First-principles data

At the r2SCAN+rVV10 level, the reaction H2S → SH* + H* (dissociative adsorption) on Mo(110)-(2×1)-O surface (0.5 ML, threefold hollow sites) (1.12 nm² supercell) shows a H-S distance at the transition state (a bond that the reaction breaks) of 1.50 Å and a lower bound on the transition state's imaginary frequency of 721 cm-1.

According to r2SCAN+rVV10, the reaction C6H13S* + H* → HexSH at a full inhibitor layer of hexanethiol (bound by HexSH + OH* → C6H13S* + H2O; 4.2 per nm²) on amorphous HfO2 with 6.7 OH per nm² (1.19 nm² cell) (remark: one patch of a glass that a learned potential made) has a H-S distance at the transition state (a bond that the reaction forms) of 1.48 Å, a O-H distance at the transition state (a bond that the reaction breaks) of 1.45 Å, a S-Hf distance at the transition state (a bond that the reaction breaks) of 2.79 Å, a lower bound on the transition state's imaginary frequency of 412 cm-1 and a zero-point correction to the activation barrier of -0.13 eV.

At the r2SCAN+rVV10 level, the reaction C6H5S* + H2O → PhSH + OH* at a full inhibitor layer of benzenethiol (bound by PhSH + NH2* → C6H5S* + NH3; 3.4 per nm²) on amorphous Si3N4 with 4.3 NH2 and 4.3 NH per nm² (1.16 nm² cell) (remark: one patch of a glass that a learned potential made; the slab has a lower form) shows a H-S distance at the transition state (a bond that the reaction forms) of 1.81 Å, a O-Si distance at the transition state (a bond that the reaction forms) of 1.91 Å, a O-H distance at the transition state (a bond that the reaction breaks) of 1.06 Å, a S-Si distance at the transition state (a bond that the reaction breaks) of 2.75 Å, a lower bound on the transition state's imaginary frequency of 179 cm-1 and a zero-point correction to the transition-state energy (relative to the separated reactants) of 0.01 eV.